Simulation summary

compound; case; theory; remark; base-10 logarithm of the per-site net rate in s⁻¹ at 150 °C, assuming no competing reactions; base-10 logarithm of the per-site net rate in s⁻¹ at 250 °C, assuming no competing reactions; base-10 logarithm of the per-site net rate in s⁻¹ at 350 °C, assuming no competing reactions; base-10 logarithm of the per-site net rate in s⁻¹ at 450 °C, assuming no competing reactions
a-SiO2 slab with 4.1 surface OH per nm²; "reaction C4H10O3P* + H* → BuPO3H2 at a full inhibitor layer of butylphosphonic acid (bound by BuPO3H2 + OH* → PC4H10O3* + H2O; 3.4 per nm²), A = 1.45 nm² per cell"; transition-state theory on r²SCAN+rVV10; "this method missed its lab check on layers' densities and losses; one patch of a glass that a learned potential made; other bonds change too; the loss may only thin the layer; the slab has a lower form"; -23.8; -15.2; -9.4; -5.2